DFT results

Task: estimate the DFT (r2SCAN) result for CrTiSi4 (space group P2, #3).
Answer: elastic stiffness constant C44 126 GPa, elastic stiffness constant C55 153 GPa, elastic stiffness constant C66 131 GPa, elastic stiffness constant C15 -5.3 GPa, elastic stiffness constant C25 1.0 GPa and elastic stiffness constant C35 -3.0 GPa